{"compound": "gas-phase ion-pair dissociation e⁻ + CoCl(CO) → Co(CO)⁺ + Cl⁻ + e⁻", "method": "r²SCAN-D4//ωB97X-D3(BJ)", "remark": "not checked against measurements", "minimum energy thermochemically required for the reaction at 0 K [eV]": 8.40}
{"compound": "AlH2⁻ + SiH3O channel of dissociative attachment to AlH2(OSiH3) in the gas phase", "method": "r²SCAN-D4//ωB97X-D3(BJ)", "remark": "not checked against measurements", "minimum energy thermochemically required for the reaction at 0 K [eV]": 4.61}
{"compound": "dissociative attachment of a free electron to an isolated TeS molecule to form Te⁻ and S", "method": "B2GP-PLYP-D3(BJ)//ωB97X-D3(BJ)", "remark": "not checked against measurements", "minimum energy thermochemically required for the reaction at 0 K [eV]": 1.39}
{"compound": "YCl2⁺ + SiH3 + 2e⁻ channel in electron ionization of gas-phase Y(SiH3)Cl2", "method": "PBE0-D3(BJ)//ωB97X-D3(BJ)", "remark": "not checked against measurements", "minimum energy thermochemically required for the reaction at 0 K [eV]": 8.97}
{"compound": "gas-phase ion-pair formation e⁻ + ZrCl3(StBu) → ZrCl2(StBu)⁺ + Cl⁻ + e⁻", "method": "PBE0-D3(BJ)//ωB97X-D3(BJ)", "remark": "not checked against measurements", "minimum energy thermochemically required for the reaction at 0 K [eV]": 7.97}
{"compound": "gas-phase dissociative ionization e⁻ + PH2(NMe2) → PH(NMe2)⁺ + H + 2 e⁻", "method": "B2GP-PLYP-D3(BJ)//ωB97X-D3(BJ)", "remark": "not checked against measurements", "minimum energy thermochemically required for the reaction at 0 K [eV]": 9.67}
{"compound": "CF3⁻ + SH channel of dissociative attachment to CF3SH in the gas phase", "system": "parent molecule: trifluoromethanethiol", "method": "CCSD(T)//ωB97X-D3(BJ)", "remark": "not checked against measurements", "minimum energy thermochemically required for the reaction at 0 K [eV]": 1.51}
{"compound": "gas-phase dissociative ionization e⁻ + n-Si4H10 → SiH3SiH2SiH2⁺ + SiH3 + 2 e⁻", "system": "parent molecule: tetrasilane", "method": "B2GP-PLYP-D3(BJ)//ωB97X-D3(BJ)", "remark": "not checked against measurements", "minimum energy thermochemically required for the reaction at 0 K [eV]": 9.98}
{"compound": "the gas-phase dissociative electron attachment e⁻ + SnF2(NH2)2 → SnF2(NH2) + NH2⁻", "method": "ωB97M-V//ωB97X-D3(BJ)", "remark": "not checked against measurements", "minimum energy thermochemically required for the reaction at 0 K [eV]": 2.42}
{"compound": "the gas-phase dissociative ionization e⁻ + Cu(acac)(N2) → Cu(N2) + acac⁺ (rearranged) + 2 e⁻", "system": "acac: acetylacetonato", "method": "B2GP-PLYP-D3(BJ)//ωB97X-D3(BJ)", "remark": "not checked against measurements; a ligand is only loosely held, with no true bond", "minimum energy thermochemically required for the reaction at 0 K [eV]": 12.67}
{"compound": "gas-phase dissociative electron attachment e⁻ + ZrEtCl → ZrCl⁻ + C2H5", "method": "PBE0-D3(BJ)//ωB97X-D3(BJ)", "remark": "not checked against measurements; a ground state's spin is unsure", "minimum energy thermochemically required for the reaction at 0 K [eV]": 1.95}
{"compound": "the gas-phase dissociative ionization e⁻ + C2HF → C2H⁺ + F + 2 e⁻", "system": "parent molecule: fluoroacetylene", "method": "CCSD(T)//ωB97X-D3(BJ)", "minimum energy thermochemically required for the reaction at 0 K [eV]": 17.11}
{"compound": "the gas-phase ion-pair formation e⁻ + TaCl4(OEt) → TaCl4⁻ + OEt⁺ (rearranged) + e⁻", "method": "ωB97M-V//ωB97X-D3(BJ)", "remark": "not checked against measurements; a ground state's spin is unsure", "minimum energy thermochemically required for the reaction at 0 K [eV]": 8.33}
{"compound": "dissociative ionization of gaseous PtCl2 into PtCl + Cl⁺ + 2 e⁻ by electron impact", "method": "r²SCAN-D4//ωB97X-D3(BJ)", "remark": "not checked against measurements", "minimum energy thermochemically required for the reaction at 0 K [eV]": 17.17}
{"compound": "process e⁻ + TaF4(NCO) → TaF4 + NCO⁻ (dissociative attachment, gas phase)", "method": "r²SCAN-D4//ωB97X-D3(BJ)", "remark": "not checked against measurements", "minimum energy thermochemically required for the reaction at 0 K [eV]": 1.26}
{"compound": "electron-impact dissociative attachment of SF3Br gas forming SF3 and Br⁻", "method": "CCSD(T)//ωB97X-D3(BJ)", "remark": "not checked against measurements", "minimum energy thermochemically required for the reaction at 0 K [eV]": -1.47}